Simulation summary

[r2SCAN with hybrid band edges] gallium nitride–amorphous Al0.7Mg0.3O1.35 interface (remark: a learned potential made the glass): hole tunneling barrier = 1.82 eV
[r2SCAN with HSE06 band edges] gold/amorphous hafnium oxide (remark: a learned potential made the glass; doubtful): p-type Schottky barrier height = 2.95 eV
[r2SCAN with hybrid band edges] amorphous Si0.5Y0.5O1.5N0.17 on 4H-SiC (remark: a learned potential made the glass): hole tunneling barrier = 1.76 eV
[r2SCAN with HSE06 band edges] FeSi3/amorphous alumina (remark: a learned potential made the glass; doubtful): p-type Schottky barrier height = 3.96 eV
[r2SCAN with HSE06 band edges] MoNb/amorphous alumina (remark: a learned potential made the glass; doubtful): p-type Schottky barrier height = 4.40 eV
[r2SCAN+rVV10 with HSE06 band edges] monolayer BiOCl on PtTe2 (remark: this method failed a lab check: a barrier's change between two contacts, against spectra): p-type Schottky barrier height = 3.68 eV
[r2SCAN+rVV10 with HSE06 band edges] Pd2B(110) contact on bismuth selenide (0001) (remark: this method failed a lab check: a barrier's change between two metals on one substrate): p-type Schottky barrier height = 1.14 eV
[r2SCAN with HSE06 band edges] BeSi3/amorphous alumina (remark: a learned potential made the glass; doubtful): p-type Schottky barrier height = 4.60 eV
[r2SCAN with HSE06 band edges] FeRu on amorphous Al2O3 (remark: a learned potential made the glass; doubtful): p-type Schottky barrier height = 3.99 eV
[r2SCAN with HSE06 band edges] Pt3Hf/amorphous hafnium silicate (remark: a learned potential made the glass; doubtful): p-type Schottky barrier height = 3.82 eV
[r2SCAN with HSE06 band edges] Ag3Sc/amorphous alumina (remark: a learned potential made the glass; doubtful): p-type Schottky barrier height = 4.62 eV
[r2SCAN with HSE06 band edges] Sb3Ru/amorphous hafnium oxide (remark: a learned potential made the glass; doubtful): p-type Schottky barrier height = 3.03 eV